Simulation summary

crystal & space group & case & method & remark & result \\
\hline
wurtzite AlAs & - & point defect V$_{\mathrm{As}}^{0}$, 36-atom cell, Al-rich & LDA & - & E$_{form}$ 3.03 eV \\
half-Heusler LuNiSb & F$\bar{4}$3m, #216 & (110) surface plane, 10.9 Å film & PBEsol & - & average nearest-neighbor distance ⟨d$_{NN}$⟩ 2.609 Å; film thickness (nucleus to nucleus) 8.935 Å; shortest nearest-neighbor distance 2.523 Å \\
CuSn$_4$ & - & (110)-oriented film, about 8 Å thick, with Au for the outermost Sn & PBE & doubtful & average DOS within approximately ±0.2 eV of the Fermi level 0.433 states/eV per atom \\
HfZr$_2$TiO$_8$ & I$\bar{4}$, #82 & point defect V$_{\mathrm{O}}^{0}$ (4-fold site), 24-atom cell & r2SCAN & - & computed largest gap near E$_F$ 2.624 eV; computed HOMO-LUMO energy gap ΔE$_{HL}$ 0.786 eV \\